Task: estimate the r2SCAN+rVV10 result for MgRhIn$_4$ in I4/mcm (along: 0 0 1).
Answer: ideal strength in tension 5.4 GPa and critical strain at the ideal tensile strength 24 %